Calculated properties

Mn2Nb9Ge8 [Pnma, orthorhombic] was studied in r²SCAN, where its total magnetic moment per atom equals 0.00 μB per atom.

Within r2SCAN+U, W3PuK2O12 [R-3m, rhombohedral] is found to have a total magnetic moment per atom of 0.00 μB per atom.

NpSr2NaTe4 [P2/m, monoclinic] was studied in r2SCAN+rVV10, where its total magnetic moment per atom equals 0.00 μB per atom.

Within r²SCAN, Cr3P [Pm-3n, cubic] is found to have a total magnetic moment per atom of 0.00 μB per atom.

Within r²SCAN, FeTi6As2 [P-62m, hexagonal] is found to have a total magnetic moment per atom of 0.00 μB per atom.

FeCe3Tl3Se8 [R-3m, rhombohedral] was studied in r2SCAN+rVV10, where its total magnetic moment per atom equals 0.00 μB per atom.

AmRbS2 [P63/mmc, hexagonal] was studied in r2SCAN+rVV10, where its total magnetic moment per atom equals 1.50 μB per atom.

Within r²SCAN, In5Pd2Ti4 [P2/m, monoclinic] is found to have a total magnetic moment per atom of 0.00 μB per atom.

In the lab, Mn2NiO4 (phase not stated) shows a saturation moment per atom of 0.05 μB (4.2 K, cation distribution parameter y = 0.74). Within r2SCAN+U, Mn2NiO4 [P1, triclinic] is found to have a total magnetic moment per atom of 0.86 μB per atom.

Within r²SCAN, CsReCl2F6 [P21/c] is found to have a total magnetic moment per atom of 0.20 μB per atom.

CaV4O20P4 [P-1, triclinic] was studied in r2SCAN+U, where its total magnetic moment per atom equals 0.07 μB per atom.

Within r2SCAN+rVV10, rock-salt AmSe is found to have a total magnetic moment per atom of 3.48 μB per atom.